Computed values

1. beta-silicon nitride (No. 176), Rh substituting for Si, charge -2, spin 3/2, about Cs symmetry, nucleus: Rh with 4 N at 2.00 to 2.07 Å, part of the defect and with the most spin: PBEsol on HSE06 geometries (remark: transition-metal guests' couplings missed their lab check; the orbital term is left out, and may be large) isotropic ¹⁰³Rh hyperfine coupling a 19.0 MHz, anisotropic ¹⁰³Rh hyperfine constant b (A∥ = a + 2b) -4.44 MHz
2. IGZO (No. 10), Rh substituting for Ga, Ga and Zn ordered in rows, charge -1, spin 1/2, about Cs symmetry, nucleus: Rh with 5 O at 2.07 to 2.25 Å, part of the defect and with the most spin: DD-PBE0 on HSE06 geometries (remark: transition-metal guests' couplings missed their lab check; the orbital term is left out, and may be large) isotropic ¹⁰³Rh hyperfine coupling a 8.85 MHz, anisotropic ¹⁰³Rh hyperfine constant b (A∥ = a + 2b) -22.0 MHz